Calculated properties

crystal & system & functional & remark & electron injection barrier at the electrode from which the polarization points away [eV] & n-type SBH (polarization into the interface) [eV] & φ_Bp at the interface where P points from the electrode into the film [eV] & hole Schottky barrier height with polarization pointing toward the interface [eV] \\
\hline
zero-bias MIM junction of FE Hf₀.₅Zr₀.₅O₂(111) (Pca2_1) with Ru(0001) on both sides & t_FE = 6 cation layers, ordered cations, hcp-Ru strained to the FE lattice, abrupt monodomain model, P vs. cubic fluorite, 1/2 extra O per outermost cation at the FE/top electrode interface, P_up state & PBEsol with a finer k-mesh on r2SCAN+rVV10 geometries & the same calculation in HSE06 missed its lab check & 1.63 & 2.10 & 2.41 & 1.93 \\
a shorted capacitor of tetragonal (P4mm) KNbO3 (001) between NiO2-ended LaNiO3(001) electrodes & 17 cation planes thick, ending in KO, cubic perovskite LaNiO3 strained to fit the film, abrupt single-domain model & HSE06 band edges on the r2SCAN+rVV10 line-up & this method missed its lab check; sensitive to spin; carriers spilled into the film in r2SCAN+rVV10, so barriers and fields reflect a pinned band edge, not the interface & 2.42 & 1.63 & 0.49 & 1.27 \\
a shorted capacitor of wurtzite Al0.67Sc0.33N (0001) between Ti-ended TiC(111) electrodes & 8 cation planes thick, ordered alloy with zigzag chains of the rarer cation, rock-salt TiC strained to fit the film, abrupt single-domain model & HSE06 band edges on the r2SCAN+rVV10 line-up & this method missed its lab check; the electrode is strained by up to 7.1%; a band edge is near the Fermi level in r2SCAN+rVV10, so carriers may spill into the film & 0.99 & 0.54 & 3.13 & 3.59 \\
zero-bias MIM junction of FE Hf₀.₅Zr₀.₅O₂(001) (Pca2_1) with Cu(111) on both sides & 8-cation-layer film, cation-ordered, fcc Cu electrodes strained to the film's lattice, monodomain, sharp interfaces, polarization referenced to the cubic fluorite phase & LDA on r2SCAN+rVV10 geometries & the same calculation in HSE06 missed its lab check & 1.71 & 2.11 & 2.29 & 1.89 \\
short-circuited V/BaTiO₃/V heterostructure (tetragonal P4mm film, all layers (001)-oriented) & 16 cation planes thick, ending in TiO2 below and BaO above, bcc V strained to fit the film, abrupt single-domain model, polarized away from the top interface, reached by spontaneous reversal from the opposite polarity & r2SCAN+rVV10 & the same calculation in HSE06 missed its lab check; the electrode is strained by up to 5.9%; carriers spilled into the film in r2SCAN+rVV10, so barriers and fields reflect a pinned band edge, not the interface & -0.43 & -0.03 & 2.66 & 2.25 \\
zero-bias junction of w-Zn₀.₆₇Mg₀.₃₃O(0001) with Nb-terminated NbN(111) on both sides & t = 8 cation layers, cation-ordered alloy (minority species in zigzag chains), NbN (B1) strained to lattice-match the film, monodomain state & HSE06 band edges on the r2SCAN+rVV10 line-up & this method missed its lab check; an interface reacted; carriers spilled into the film in r2SCAN+rVV10, so barriers and fields reflect a pinned band edge, not the interface & 0.36 & -0.38 & 3.12 & 3.86 \\
short-circuited Rh(111)/wurtzite Al₀.₆₇Sc₀.₃₃N(0001)/Rh(111) capacitor & 8 cation layers thick, ordered alloy with minority cations in zigzag chains, fcc Rh strained to match the film, abrupt interfaces, single domain & PBEsol on r2SCAN+rVV10 geometries & the same calculation in HSE06 missed its lab check & 1.45 & 1.54 & 1.36 & 1.28 \\
short-circuited TaC(111)/Pca2_1-ZrO₂(001)/TaC(111) heterostructure with each electrode terminated by its Ta plane & monodomain film of 8 cation layers, rocksalt TaC electrodes strained to the film lattice, sharp interfaces, P relative to cubic fluorite & PBEsol on r2SCAN+rVV10 geometries & the same calculation in HSE06 missed its lab check & 0.76 & 1.29 & 3.11 & 2.57 \\
a shorted capacitor of wurtzite Ga0.67Sc0.33N (0001) between N-ended NbN(111) electrodes & 8 cation planes thick, ordered alloy with zigzag chains of the rarer cation, rock-salt NbN strained to fit the film, abrupt single-domain model & PBEsol on r2SCAN+rVV10 geometries & the same calculation in HSE06 missed its lab check; the electrode is strained by up to 6.2%; an electrode reconstructed & 1.73 & 1.23 & 1.29 & 1.79 \\
zero-bias junction of w-Al₀.₆₇Sc₀.₃₃N(0001) with N-terminated ZrN(111) on both sides & 8-cation-plane alloy slab with ordered zigzag chains of the minor cation, ZrN in the NaCl structure epitaxially strained to the slab, atomically abrupt contacts, no domain walls & self-consistent HSE06 on r2SCAN+rVV10 geometries & the same calculation in HSE06 missed its lab check; an electrode reconstructed; a hybrid is unreliable in the metal & 2.55 & 1.67 & 1.49 & 2.37 \\
short-circuited SrRuO₃/PbTiO₃/SrRuO₃ (001) capacitor with a tetragonal P4mm film and SrO-terminated electrodes & t_FE = 17 cation layers, TiO₂-terminated, cubic perovskite SrRuO₃ strained to the FE lattice, sharp interfaces, single domain & LDA on r2SCAN+rVV10 geometries & the same calculation in HSE06 missed its lab check; sensitive to spin; carriers spilled into the film in r2SCAN+rVV10, so barriers and fields reflect a pinned band edge, not the interface & 1.08 & -0.18 & 0.44 & 1.70 \\
zero-bias MIM junction of FE HfO₂(001) (Pca2_1) with Mo(110) on both sides & 8-cation-layer film, bcc-Mo strained to the film lattice, abrupt monodomain model, polarization referenced to the cubic fluorite phase & HSE06 band edges on the r2SCAN+rVV10 line-up & this method missed its lab check & 2.44 & 2.67 & 3.71 & 3.49 \\